Simulation summary

Crystal; Symmetry; System; Method; Remark; Computed band gap [eV]; measured
Ti3Cu; Pm-3n; -; HSE06; -; 0.00; -
Ni₅SiAs; P4/mmm, tetragonal; -0.5% [001] uniaxial strain; GGA-PBEsol; -; 0.00; -
Rb₂LaBiTeS₃; Pm, monoclinic; -; CAM-B3LYP; -; 5.06; -
LiY₂AuO₂Te₂; P4̄m2, tetragonal; +1.6% [100] uniaxial strain; SCAN; -; 0.70; -
V₂O₅; P1̄, triclinic; at a pressure of 12 GPa; evGW0@r²SCAN; -; 3.09; V2O5 (Pmmn) at ambient pressure: band gap 2.2 eV (indirect)
InPS₃Se; P1, triclinic; -; evGW@r²SCAN; -; 3.83; -
Cd₂Sn₄Se₅Te; P3m1, trigonal; -; HSE06; doubtful; 0.29; -
Ba₄PtP; P2/m, monoclinic; under biaxial strain of -1% in the (010) plane; rSCAN; -; 0.00; -